DFT results

[r2SCAN] amorphous InGaZnO4 (cooled at 270 K/ps), O atom (bonded to 3 In; 3.15 Å from the defect) at an O vacancy (charge 0; the missing O was bonded to 2 In and 1 Ga; nearest metals Ga at 1.1 Å, In at 2.0 Å, In at 3.0 Å, Zn at 3.2 Å and In at 3.6 Å) (remark: such values missed their lab check; a learned potential made the glass; includes a lasting rearrangement of the glass): quadrupole coupling C_Q of ¹⁷O = 5.87 MHz, field-gradient asymmetry η = 0.63